DFT results

formula, space group, case, functional, surface energy [J/m²]
CsCl-type LiPd, "Pm-3m, #221", "(110) surface, 10.4 Å thick film", PET-OMat-S (machine-learned potential), 1.01